{"compound": "2H-MoSe2", "system": "Zn_i", "method": "DD-RSH-CAM", "remark": "a lower state may be missing; this method missed its lab check", "charge-state transition level (+2/+1) referenced to the VBM [eV]": 0.51, "charge-state transition level (+2/+1) under the CBM [eV]": 0.88, "charge-state transition level (+1/0) referenced to the VBM [eV]": 0.81, "charge-state transition level (+1/0) under the CBM [eV]": 0.58}
{"compound": "GeSi3", "space_group": "P-4m2", "system": "Rh_Si, ordered alloy, 1c site with 4 Si nearest neighbors at an average distance of 2.36 Å", "method": "G₀W₀@r2SCAN + r2SCAN relaxation energies", "remark": "less sure for a partly filled d or f shell; not converged with the cell's size; not checked against measurements", "charge-state transition level (+1/0) referenced to the VBM [eV]": 0.51, "charge-state transition level (0/-1) referenced to the VBM [eV]": 0.81}
{"compound": "zircon-type HfSiO4", "system": "Y_Si", "method": "G₀W₀@r2SCAN + r2SCAN relaxation energies", "remark": "the carriers may be the host's own; a charge may not be stable; less sure for a partly filled d or f shell; the host's gap may be too narrow; the carriers probably lie mostly on the host's atoms; not converged with the cell's size; not checked against measurements", "charge-state transition level (+3/+2) referenced to the VBM [eV]": 0.74}
{"compound": "Se adatom on free-standing monolayer GaSe", "method": "dielectric-dependent range-separated hybrid r2SCAN", "remark": "the defect holds the carrier little better than the perfect sheet does; such values missed their lab check", "charge-state transition level (+2/+1) referenced to the VBM [eV]": -0.04, "charge-state transition level (+2/+1) under the CBM [eV]": 3.78, "ε(+2/+1) − E_vac [eV]": -6.83}